First-principles data

compound  case  functional  remark  quadrupole coupling C_Q of ²H [MHz]  field-gradient asymmetry η
amorphous InGaZnO4 with a low mass density of 5.53 g cm⁻³  H atom (of a hydroxyl; nearest O at 0.964 and 2.50 Å; its O has In at 2.15 Å (which has 6 O), In at 2.19 Å (6 O), In at 2.48 Å (6 O)) at interstitial H (charge +1; as a hydroxyl; nearest metals In at 2.6 Å, Zn at 2.7 Å, In at 2.8 Å, Ga at 3.0 Å and In at 3.1 Å)  DFT-r2SCAN  such values missed their lab check, which had only other elements; a learned potential made the glass  0.309  0.03